r²SCAN predicts that a neutral Cd vacancy (site 5 of 5) in MgCd5Se2Te4 [P3m1] (36-atom cell) (remark: doubtful: the moment doesn't fit the electron count, so bands are partly filled on this k-mesh) has a calculated widest gap near the Fermi level of 1.147 eV and a calculated gap between filled and empty levels of 0.000 eV.

r²SCAN gives BaCe2ZnS5 [#140] a largest spin moment on one atom of 0.963 μB.

r²SCAN+rVV10+SOC predicts that a neutral Pb self-interstitial (Pb_i) in ordered PbSe0.5Te0.5 [#59] (32-atom host supercell, chemical potentials taken from the elemental phases) (remark: doubtful: it includes the strain energy of another functional's geometry) has a defect formation energy of 1.55 eV.

r²SCAN predicts that the (111) surface of Cs2PoI6 [Fm-3m] (6.8 Å film) has a surface energy of 0.06 J/m2.